First-principles data

a Ge dangling bond (backed by two Si and one Ge) with N in place of the Ge near the interface of SiO2 on relaxed Si0.75Ge0.25(001), 0.9 Å into the Si0.75Ge0.25 from interface 1 by HSE06 (remark: one site in one model; shallow levels aren't counted) -> charge state with the lowest formation energy at every Fermi level in the Si₀.₇₅Ge₀.₂₅ gap 0.00 e
regular Si atom (as a self-trapping site) near the interface of HfO2/SiO2 on Si0.75Ge0.25(001) strained to Si, a-SiO₂ region, 2.4 Å from interface 1 (top face of Si₀.₇₅Ge₀.₂₅(001) facing SiO₂), 4-fold coordinated to O by TASK (remark: one site in one model; shallow levels aren't counted) -> charge state with the lowest formation energy at every Fermi level in the Si₀.₇₅Ge₀.₂₅ gap 0.00 e